HSE06-D3(BJ)//r2SCAN+rVV10 run on wurtzite CoO(0001) with 5.7 bridging OH per nm² (a model of native cobalt oxide), reaction Ru(dmbd)(CO)3 → C9H9O3Ru* + H* (by C-H scission; Ru(dmbd)(CO)3 = tricarbonyl(2,3-dimethylbutadiene)ruthenium), A = 1.40 nm² per cell (remark: r2SCAN+rVV10 missed its lab check on barriers; a lower path may exist) finished: activation energy Ea referenced to the adsorbed state = 1.09 eV, transition-state level, with the zero of energy at the separated reactants = 0.30 eV
r2SCAN+rVV10//rev-vdW-DF2 run on TiHCpCl2 adsorbed on Al-terminated Al3Ti(110) (remark: the same calculation in rev-vdW-DF2 missed its lab check; may include the slab's own magnetism) finished: formation energy referenced to solid Ti and gas-phase CH₄, HCl and H₂ = 0.77 eV
a mean-field microkinetic model on RPBE//rev-vdW-DF2 (worse than guessing on published processes) run on thermal ALD of Mo on Mo(110) from MoH2(EtCp)2, then O2, then H2, doses: 10 Pa for 2 s then 100 Pa for 10 s then 100 Pa for 10 s, with 5 s purges (remark: this model missed its lab check; the precursor already loosens a ligand as it lands; the model has no sink for the precursor's carbon, so any that stays limits growth; no sign that the precursor is stable; saturation is unsure, as dense layers rebuild the surface) finished: upper temperature limit of the ALD window (scanned from 50 to 400 °C) = 225 °C
r2SCAN ΔSCF on r2SCAN+rVV10 geometries run on bare (10-10) face of AlN, surface Al atom (bonded to 3 N; 0.2 Å below the surface's top heavy atom; one of 6 alike) (remark: its lab check passed, but had no case like this; its calibration, in a metal, may not carry over) finished: Al 2p3/2 XPS binding energy on the vacuum scale with single-line experimental calibration = 78.31 eV